crystal	symmetry	method	result
Y<sub>7</sub>Cu<sub>3</sub>Te<sub>12</sub>	P1	r2SCAN+rVV10	crystallographic density D<sub>x</sub> 5.77 g/cm3; ΔE vs. competing phases 15 meV per atom; cohesive energy 4.65 eV atom⁻¹
cubic NiRh<sub>2</sub>O<sub>4</sub>	-	r2SCAN+U	crystallographic density D<sub>x</sub> 7.06 g/cm3; ΔE vs. competing phases 50 meV per atom